[r2SCAN+D3(BJ)] In2Sb2SeTe5 (#160) (remark: doubtful: it includes the strain energy of another functional's geometry): formation energy per atom = -0.28 eV/atom
[GGA-PBE] TaScO4 (#36): formation energy per atom = -3.06 eV/atom